First-principles data

r2SCAN predicts that C trapped at a vacancy of N in Ta4N3 [I4/mmm] (the lowest of the inequivalent N sites) (remark: not checked against measurements) has a log10 of the vacancies per host atom needed to trap half of the C (100 °C) of -9.2, a log10 of the vacancies per host atom needed to trap half of the C (400 °C) of -5.5 and a log10 of the vacancies per host atom needed to trap half of the C (800 °C) of -3.7.